HSE06 run on RuKO3 (10-11) (R-3m, rhombohedral), film thickness 17.9 Å (remark: doubtful) finished: electron affinity (EA) = 3.20 eV
r²SCAN run on IrBaP (0 0 1) (Cmce, orthorhombic), film thickness 3.8 Å finished: electron affinity (EA) = 3.76 eV